Simulation summary

Q: What does r2SCAN with spin–orbit coupling give for monoclinic Ag₂CO₃ (C2/c, No. 15)?
A: The r2SCAN+SOC band gap is 0.94 eV.
Experimentally, Ag2CO3 (monoclinic, P21/m) has a band gap of 2.5 eV.

Q: What does r2SCAN with spin–orbit coupling give for tetragonal K₃Na₂I₃Br₂ (I4/mmm, No. 139)?
A: The r2SCAN+SOC band gap is 3.77 eV.

Task: estimate the r2SCAN with spin–orbit coupling result for Ra2Pb3O8 (C2/m).
Answer: r2SCAN+SOC band gap 1.33 eV

Task: estimate the r2SCAN with spin–orbit coupling result for rhombohedral Rb₂Na₂BaBi₂ (R3̄m, No. 166).
Answer: r2SCAN+SOC band gap 0.17 eV

Task: estimate the r2SCAN with spin–orbit coupling result for cubic Fr₂NaSbBr₆ (Fm3̄m, No. 225).
Answer: r2SCAN+SOC band gap 2.69 eV

Q: What does r2SCAN with spin–orbit coupling give for YAlO3 (R-3c)?
A: The r2SCAN+SOC band gap is 5.67 eV.

Q: What does r2SCAN with spin–orbit coupling give for orthorhombic TlCu₂TaS₄ (Ama2, No. 40)?
A: The r2SCAN+SOC band gap is 1.72 eV.

Task: estimate the r2SCAN with spin–orbit coupling result for KCaCoH6 (F-43m).
Answer: r2SCAN+SOC band gap 2.37 eV

Task: estimate the r2SCAN with spin–orbit coupling result for Ce2ThO6 (Immm).
Answer: r2SCAN+SOC band gap 2.00 eV

Task: estimate the r2SCAN with spin–orbit coupling result for Mg14CdZnO16 (P4/mmm).
Answer: r2SCAN+SOC band gap 3.63 eV

Q: What does r2SCAN with spin–orbit coupling give for monoclinic H₃PO₄ (P2₁/c, No. 14)?
A: The r2SCAN+SOC band gap is 6.76 eV.

Q: What does r2SCAN with spin–orbit coupling give for trigonal La₁₀MgTi₇O₃₀ (P3, No. 143)?
A: The r2SCAN+SOC band gap is 2.76 eV.